First-principles data

| crystal | method | remark | Schottky barrier to the conduction band [eV] | Schottky barrier to the valence band [eV] |
|---|---|---|---|---|
| Ta2Si/H-terminated diamond(100) contact | r²SCAN with HSE06 band edges | this method failed its lab check | 4.62 | 0.68 |